Within r2SCAN meta-GGA, the (100) surface plane of RhGa6 in Ccce is found to have a work function of 4.53 eV.
Within HSE06 hybrid DFT, CuPd3O4 in Pmna (temperature: 300) is found to have a 4ph share of the total scattering rate of heat-carrying phonons at 300 K (HSE06 phonon BTE) of 6.7 % and a phonon MFP at 50% of cumulative κ_L at 300 K from the HSE06 Boltzmann transport equation of 212.2 nm.
Within HSE06 hybrid DFT, Rb3NaCuSiAs3 in P-6 is found to have a calculated minimum direct band gap of 0.95 eV and a calculated energy gap including spin-orbit interaction of 0.89 eV.
Tc8RhGe in Amm2 was studied in r²SCAN with the coupling to phonons, where its electronic heat capacity coefficient γ_el (r2SCAN functional) equals 27.58 mJ/(mol K²).